Computed values

compound & space group & system & method & computed bandgap [eV] \\
\hline
spinel MgGa2O4 & Fd-3m, cubic & +1% isotropic strain within the (001) plane & WC & 2.89 \\